First-principles data

Calculations on orthorhombic diiron trioxide (space group Imma, #74) (transition: Curie) with HSE06 fit to orders yield a mean-field T_C from exchange constants fitted to HSE06 energies of magnetic configurations of 1080 K, a Curie-Weiss temperature from HSE06 energy mapping of -1107 K, a magnon band width W_mag (HSE06 fit to spin configurations) of 151 meV and a D_sw (HSE06 energy mapping) of 810 meV Å². In experiments on Fe2O3 (hematite, R-3c), the Curie-Weiss temperature is -2000 K.
With HSE06 fit to orders, we obtain for monoclinic perovskite bismuth manganese trioxide (space group C2/c, #15) (transition: Curie) a mean-field T_C from exchange constants fitted to HSE06 energies of magnetic configurations of 184 K, a Curie-Weiss temperature from HSE06 energy mapping of 184 K, a magnon band width W_mag (HSE06 fit to spin configurations) of 50 meV and a D_sw (HSE06 energy mapping) of 43 meV Å². Experimentally, BiMnO3 (monoclinic distorted perovskite) has a Curie-Weiss temperature of 110 K (magnetic susceptibility).
Calculations on monoclinic ferrous orthotitanate (space group C2/m, #12) (transition: Curie) with HSE06 fit to orders yield a mean-field T_C from exchange constants fitted to HSE06 energies of magnetic configurations of 83 K, a Curie-Weiss temperature from HSE06 energy mapping of 71 K, a magnon band width W_mag (HSE06 fit to spin configurations) of 23 meV and a D_sw (HSE06 energy mapping) of 13 meV Å².